1. low-cristobalite SiO2(101) (single-silanol coverage: 4.9 nm⁻²), band of the bend of OH bonded to Si (mixed with the Si-O stretch of OH bonded to Si; 2 modes per cell) at the reacting site before the step O-SiMe3* + InMe3 → O-InMe2* + SiMe4 (earlier: SiMe3(NMe2) binds at O-H and loses NMe2 as HNMe2), supercell cross-section 1.6 nm²: PBEsol (remark: such values missed their lab check in r2SCAN+rVV10) harmonic wavenumber (intensity-weighted mean) 885 cm-1
2. bare Ru(0001), band of the umbrella of CH3 bonded to three Ru (2 modes per cell) at the reacting site before the step AlMe2* → AlMe* + Me* (earlier: AlMe3 monomer dissociates at its bond to Me), 1.0 nm² cell: r²SCAN+rVV10 (remark: such values missed their lab check in r2SCAN+rVV10; one Me had left the Al atom beforehand, which the equation doesn't show; other bonds also changed, which the equation doesn't show) harmonic wavenumber (intensity-weighted mean) 1183 cm-1, harmonic wavenumber with D in place of H 889 cm-1
3. InGaZnO4 (amorphous, surface OH: 6.9 nm⁻²), band of the O-H stretch of hydrogen-bonded OH bonded to Sn (one mode per cell) at the reacting site after the step O-SnMe3* + H2O → O-SnMe2(OH)* + CH4 (earlier: SnMe4 binds at O-H and loses Me as CH4), supercell cross-section 1.2 nm²: PBEsol (remark: such values missed their lab check in r2SCAN+rVV10; one small patch, and a learned potential made the glass; another conformer than in r2SCAN+rVV10; the product may have lower forms) harmonic wavenumber 3070 cm-1
4. hydrogen-terminated silicon (100)-(2×1) with one hydrogen atom at each end of every dimer, band of the rock of CH3 bonded to O (mixed with the O-C stretch of CH3 bonded to O; 7 modes per cell) at the reacting site after the step Si-H* + Hf(OMe)4 → Si-Hf(OMe)3* + MeOH, supercell cross-section 1.2 nm²: PBEsol (remark: the product may have lower forms) harmonic wavenumber (intensity-weighted mean) 1144 cm-1
5. hydroxylated m-HfO2(-111) surface (OH coverage: 2.3 nm⁻² terminal, 2.3 nm⁻² bridging), band of the symmetric W-F stretch of F bonded to W (one mode per cell) at the reacting site after the step O-H* + WF6 → O-WF5* + HF, supercell cross-section 1.3 nm²: PBEsol (remark: such values missed their lab check in r2SCAN+rVV10; other bonds also changed, which the equation doesn't show; the product may have lower forms) harmonic wavenumber 700 cm-1
6. hydroxylated monoclinic ZrO2(-111), with 4.5 bridging OH per nm², band of the bend of OH bonded to Hf and Zr (mixed with the Hf-O stretch of O bonded to Hf and Zr; bend of OH bonded to Zr; the 2nd highest in wavenumber of 3 such; one mode per cell) at the reacting site after the step O-HfCl3* + H2O → O-HfCl2(OH)* + HCl (earlier: HfCl4 binds at O-H and loses Cl as HCl), 1.3 nm² cell: r²SCAN+rVV10 (remark: such values missed their lab check in r2SCAN+rVV10; the product may have lower forms) harmonic wavenumber 741 cm-1
7. cubic yttrium oxide [Ia-3], Al–N complex (Al_Y–N_O), charge +3, C1 symmetry, local vibrational mode: the 6th highest of 6: r2SCAN (remark: its lab check passed, but had no case like this; may lie within the host's longitudinal optical band) harmonic wavenumber 629 cm-1
8. 2H-tungsten diselenide, O–vacancy complex (O_Se–Va_Se), 2H polytype, at the measured lattice, charge -1, Cs but nearly C3v symmetry, local vibrational mode: the 3rd highest of 3: r2SCAN harmonic wavenumber 478 cm-1, harmonic wavenumber (¹⁸O in place of ¹⁶O at the defect's O) 452 cm-1
9. rhombohedral lanthanum aluminate [R-3c], N–Si complex (N_O–Si_Al), charge +4, C1 symmetry, local vibrational mode: the 2nd highest of 5 found about its light atoms: RPBE at r²SCAN's lattice (remark: its lab check passed, but had no case like this) harmonic wavenumber 1002 cm-1
10. hexagonal lanthanum oxide [P-3m1], Si–vacancy complex (Si_La–Va_O), charge +1, at a 4-fold site of O, C1 but nearly Cs symmetry, local vibrational mode: the highest of 3: r2SCAN (remark: its lab check passed, but had no case like this) harmonic wavenumber 696 cm-1, harmonic wavenumber (³⁰Si in place of ²⁸Si at the defect's Si) 687 cm-1
11. Ge(110) with adsorbed H covering the rest of the surface, band of the bend of GeH bonded to three Ge (4 modes per cell) beside the reacting site before the step BH3(g) → BH2* + H* (at two bonded surface atoms (bare Ge and bare Ge)), supercell cross-section 1.4 nm²: PBEsol harmonic wavenumber (intensity-weighted mean) 545 cm-1
12. β-Si3N4(10-10) with 4.5 NH2 and 4.5 NH per nm², band of the Si-N stretch of NH2 bonded to Hf and Si (mixed with the wag of NH2 bonded to Si; 2 modes per cell) at the reacting site after the step N-H* + Hf(NMe2)4 → N-Hf(NMe2)3* + HNMe2, 1.3 nm² cell: rev-vdW-DF2 (remark: such values missed their lab check in r2SCAN+rVV10; the product may have lower forms) harmonic wavenumber (intensity-weighted mean) 738 cm-1
13. magnesium oxide (MgO) [Fm-3m], B–N complex (B_Mg–N_O), charge 0, Cs symmetry, local vibrational mode: the 3rd highest of 4: HSE06 at r²SCAN's lattice (remark: its lab check passed, but had no case like this) harmonic wavenumber 840 cm-1
14. (001)-oriented Si0.25Ge0.75 (2×1 surface, H-capped apart from the active site), band of the scissor of BH2 bonded to two Si (one mode per cell) at the reacting site after the step B2H6(g) → BH3* + BH3(g) (at the two atoms of one dimer (bare Si and bare Si)), supercell cross-section 2.5 nm²: r²SCAN+rVV10 (remark: the product may have lower forms) harmonic wavenumber 1056 cm-1, harmonic wavenumber with D in place of H 789 cm-1
15. bare W(110), band of the bend of CH bonded to two C and two W (mixed with the bend of CH bonded to two C and W; C-C stretch of CH bonded to two C and W; the 3rd highest in wavenumber of 5 such; 2 modes per cell) at the reacting site after the step RuCp2 → Ru(C5H5)* + C5H5*, 1.1 nm² cell: r²SCAN+rVV10 (remark: such values missed their lab check in r2SCAN+rVV10; the product may have lower forms) harmonic wavenumber (intensity-weighted mean) 904 cm-1
16. (0001)-oriented α-Al2O3 with a hydroxylated surface (15.3 bridging OH sites/nm²), band of the symmetric C-H stretch of CH2 bonded to C and Zn (one mode per cell) at the reacting site after the step O-SiMe3* + ZnEt2 → O-ZnEt* + SiMe3Et (earlier: SiMe3(NMe2) binds at O-H and loses NMe2 as HNMe2), supercell cross-section 1.4 nm²: PBEsol (remark: such values missed their lab check in r2SCAN+rVV10; another conformer than in r2SCAN+rVV10; the product may have lower forms) harmonic wavenumber 2943 cm-1
17. wurtzite GaN [P63mc], Be on Ga's site next to Mn on Ga's site, charge +1, Cs symmetry, local vibrational mode: the 2nd highest of 3 found about its light atoms, in a phonon gap: r2SCAN (remark: its lab check passed, but had no case like this) harmonic wavenumber 465 cm-1
18. AlN(10-10) passivated with one OH group on every outermost Al and one H atom on every outermost N, band of the rock of CH3 bonded to N (the highest in wavenumber of 3 such; 3 modes per cell) at the reacting site after the step O-H* + Hf(NMe2)4 → O-Hf(NMe2)3* + HNMe2, supercell cross-section 0.9 nm²: PBEsol (remark: the product may have lower forms) harmonic wavenumber (intensity-weighted mean) 1224 cm-1